DFT results

- MgWSe4 (C2/c): SCAN+rVV10 mean atomic volume 25.0 Å^3/atom
- Al4 Bi1 P3 (R3m): r2SCAN (remark: doubtful; metallic, and in good metals electrons carry most of the heat; the lattice part leaves out scattering by electrons, so may be too high) c-axis κ_lat at 300 K 5.703 W/m-K
- bct Si (I4/mmm), at 2 GPa: r²SCAN0 calculated bandgap energy 1.39 eV; vs experiment: Si (diamond-type) at ambient pressure: band gap = 1.1 eV (indirect)
- As1 Cd1 P3 Sn2 Zn1 (P1), biaxially strained by +1% in the (001) plane: r2SCAN minimum optical phonon frequency ω_min at the Γ point (imaginary modes negative) 66.35 cm^-1